Zr-doped polar orthorhombic HfO2 (Pca2₁) with Zr on 75% of cation sites, stress-free, one quasi-random Zr24Hf8O64 cell, uniform polarization reversal through the tetragonal structure | DFT-PBEsol (remark: not checked against measurements) | polarization reversal barrier 49.9 meV per formula unit | energy of the switched state referenced to the as-built state, dopants staying on the same sites 0.0 meV per formula unit | spontaneous polarization Ps (half the switched charge along c) 54.5 μC cm⁻²
Te-doped polar orthorhombic ZrO2 (Pca2₁) with Te on 6.25% of cation sites, stress-free, one quasi-random Zr30Te2O64 cell, uniform polarization reversal with the polar and spacer layers swapping roles | HSE06 on r2SCAN+rVV10 geometries (remark: not checked against measurements; the saddle didn't fully converge; the band's highest image may be no saddle; may be too low, as this method's own top may lie elsewhere; another path to the same state is lower) | polarization reversal barrier 58.1 meV per formula unit
Ce-doped polar orthorhombic Hf0.5Zr0.5O2 (Pca2₁) with Ce on 18.8% of cation sites, stress-free, one quasi-random Hf13Zr13Ce6O64 cell, uniform polarization reversal with the polar and spacer layers swapping roles | DFT-r2SCAN (remark: not checked against measurements) | polarization reversal barrier 27.3 meV per formula unit | energy of the switched state referenced to the as-built state, dopants staying on the same sites 1.7 meV per formula unit | spontaneous polarization Ps (half the switched charge along c) 43.1 μC cm⁻²
polar Pca2₁ ZrO2 with cation-site fractions of 3.12% Lu and 3.12% Ta, stress-free, one quasi-random Zr30LuTaO64 cell, uniform polarization reversal with the polar and spacer layers swapping roles | DFT-PBEsol (remark: not checked against measurements; another path to the same state is lower) | polarization reversal barrier 101.9 meV per formula unit
Ca and V co-doped wurtzite AlN (8.33% and 4.17% of cation sites, respectively), stress-free, one quasi-random Al42Ca4V2N48 cell, uniform polarization reversal through the layered hexagonal structure | DFT-PBEsol (remark: not checked against measurements) | polarization reversal barrier 152.2 meV per formula unit | energy of the switched state referenced to the as-built state, dopants staying on the same sites 3.4 meV per formula unit | spontaneous polarization Ps (half the switched charge along c) 125.7 μC cm⁻²
polar orthorhombic (space group No. 29) Hf0.5Zr0.5O2 co-substituted with Al (3.12% of cation sites) and Ga (3.12% of cation sites) plus compensating O-site vacancies (1.56% of O sites), stress-free, one quasi-random Hf15Zr15AlGaO63 cell, lowest unconstrained path found for polarization reversal in 32 formula units | r2SCAN+rVV10 (remark: not checked against measurements) | polarization reversal barrier 31.0 meV per formula unit
C-doped polar orthorhombic Hf0.5Zr0.5O2 (Pca2₁) with C on 3.12% of cation sites, stress-free, one quasi-random Zr16Hf15CO64 cell, uniform polarization reversal through the tetragonal structure | DFT-PBEsol (remark: not checked against measurements; the tetragonal structure is distorted) | polarization reversal barrier 82.6 meV per formula unit | energy of the switched state referenced to the as-built state, dopants staying on the same sites 0.1 meV per formula unit | spontaneous polarization Ps (half the switched charge along c) 52.0 μC cm⁻²
scandium-doped wurtzite GaN (25% of cation sites), (0001) film at -3% biaxial strain, one quasi-random Ga36Sc12N48 cell, lowest unconstrained path found for polarization reversal in 48 formula units | DFT-r2SCAN (remark: not checked against measurements) | polarization reversal barrier 101.9 meV per formula unit
boron-doped wurtzite AlN (16.7% of cation sites), (0001) film at +2% biaxial strain, one quasi-random Al40B8N48 cell, uniform polarization reversal through the layered hexagonal structure | DFT (LDA) (remark: not checked against measurements) | polarization reversal barrier 284.9 meV per formula unit | energy of the switched state referenced to the as-built state, dopants staying on the same sites 1.5 meV per formula unit
Ta-substituted orthorhombic Pca2_1 ZrO2 (Ta on 12.5% of cation sites) compensated by vacancies on 3.12% of cation sites, stress-free, one quasi-random Zr27Ta4O64 cell, uniform polarization reversal through the tetragonal structure | DFT (LDA) (remark: not checked against measurements) | polarization reversal barrier 42.2 meV per formula unit | energy of the switched state referenced to the as-built state, dopants staying on the same sites 8.4 meV per formula unit | spontaneous polarization Ps (half the switched charge along c) 58.4 μC cm⁻²
ZrO2:Cr (Pca2₁, 6.25% cation-site substitution, 1.56% of O sites vacant for charge balance), stress-free, one quasi-random Zr30Cr2O63 cell, lowest unconstrained path found for polarization reversal in 32 formula units | r2SCAN+rVV10 (remark: not checked against measurements; the saddle is unconfirmed) | polarization reversal barrier 27.8 meV per formula unit
Pca21-phase HfO2 with Zr on 50% of cation sites, the Zr dopants taking adjacent cation planes normal to the polar phase's c axis in succession, stress-free, Hf16Zr16O64 cell, uniform polarization reversal through the tetragonal structure | HSE06 on r2SCAN+rVV10 geometries (remark: not checked against measurements) | polarization reversal barrier 59.5 meV per formula unit
polar orthorhombic (Pca21) HfO2 with uncompensated vacancies on 1.56% of the O sites, (111) film at +2% biaxial strain, Hf32O63 cell, uniform polarization reversal with the polar and spacer layers swapping roles | DFT (LDA) (remark: not checked against measurements; another path to the same state is lower) | polarization reversal barrier 110.3 meV per formula unit
ZrO2:Y (Pca2₁, 6.25% cation-site substitution, 1.56% of O sites vacant for charge balance), (001) film at +3% biaxial strain, one quasi-random Zr30Y2O63 cell, lowest unconstrained path found for polarization reversal in 32 formula units | DFT-PBEsol (remark: not checked against measurements; the path passes a structure below both polar states; its saddle is one of uniform reversal) | polarization reversal barrier 13.6 meV per formula unit
polar orthorhombic (Pca21) HfO2 with Ta on 12.5% of the cation sites and compensating vacancies on 3.12% of the cation sites, stress-free, one quasi-random Hf27Ta4O64 cell, uniform polarization reversal through the tetragonal structure | DFT (LDA) (remark: not checked against measurements; the tetragonal structure is distorted) | polarization reversal barrier 71.9 meV per formula unit | energy of the switched state referenced to the as-built state, dopants staying on the same sites 3.8 meV per formula unit | spontaneous polarization Ps (half the switched charge along c) 59.7 μC cm⁻²
polar orthorhombic (Pca21) Hf0.5Zr0.5O2 with Y on 6.25% of the cation sites and compensating vacancies on 1.56% of the O sites, (001) film at -1% biaxial strain, one quasi-random Hf15Zr15Y2O63 cell, uniform polarization reversal with oxygen crossing the cation planes, through Pbcm | HSE06 on r2SCAN+rVV10 geometries (remark: not checked against measurements) | polarization reversal barrier 173.5 meV per formula unit